First-principles data

MACE-MPA-0 (machine-learned potential) gives the Hf<sub>Zr</sub> defect in rhombohedral N<sub>5</sub>Ti<sub>2</sub>VZr<sub>2</sub> (space group R-3m, No. 166) (site fraction 1/8) a ΔE<sub>sub</sub> of -0.32 eV.
PET-OMat-S (machine-learned potential) gives tetragonal NiV (space group P4/mmm, No. 123) a Hill shear modulus of 86.92 GPa, a modulus of elasticity (Hill average) of 226.8 GPa, a c<sub>11</sub> of 357.9 GPa, a c<sub>12</sub> of 95.63 GPa, a c<sub>13</sub> of 123.4 GPa and a c<sub>33</sub> of 339.6 GPa.
hybrid DFT (HSE06) predicts that hexagonal Ge<sub>2</sub>Pd<sub>6</sub>Sb (space group P-62m, No. 189) has a density of states within about 0.2 eV of the Fermi energy of 0.121 states/eV per atom.
MGGAC predicts that TaRh2 (space group Cmcm) has a density of states within about 0.2 eV of the Fermi energy of 0.632 states/eV per atom.
DFT (r2SCAN) gives the Hf<sub>Cu</sub> defect in cubic BC<sub>4</sub>CuN<sub>4</sub> (space group P-43m, No. 215) (site fraction 1/4) a ΔE<sub>sub</sub> of 0.68 eV.
TASK predicts that a (110) slab of Cl<sub>6</sub>Cs<sub>2</sub>FeLi (thickness ≈ 14 Å) (remark: not the ground state) has a net magnetic moment μ of 0.50 μB/atom.
hybrid DFT (HSE06) predicts that W substituting for Mo in TaVMoRu (space group P4mm) (1 in 8) has a ΔE<sub>sub</sub> of 0.22 eV.
hybrid DFT (HSE06) gives monoclinic Ca<sub>2</sub>Cu<sub>3</sub>Ga<sub>2</sub> (space group C2/m, No. 12) a density of states within about 0.4 eV of the Fermi energy of 0.339 states/eV per atom.
DFT (r2SCAN) predicts that a (11-20) slab of BrCuO<sub>2</sub> (~9 Å thick, indexed on the ordered crystal's axes, outermost Cu replaced by Ni) has a net magnetic moment μ of 0.32 μB/atom.
vdW-DF2 predicts that orthorhombic Ga<sub>2</sub>PdY(010) surface (space group Cmcm, No. 63) (film thickness 15.0 Å) (remark: doubtful: it includes the strain energy of another functional's geometry) has a surface energy per unit area of 0.91 J/m^2.
PET-OMat-S (machine-learned potential) gives P substituting for Si (site 1 of 8) in GeSi8C (space group R3m) (1 in 32) a ΔE<sub>sub</sub> of -0.40 eV.
DFT (r2SCAN) predicts that the Ta<sub>Hf</sub> defect in tetragonal AlHfIr<sub>2</sub>Sr (space group I-4m2, No. 119) (site fraction 1/5) has a lattice parameter a of 4.261 Å, a lattice constant c of 11.36 Å, a mean dopant–neighbour distance over the 4 closest atoms of 2.553 Å and a change in average atomic volume of -0.675 %.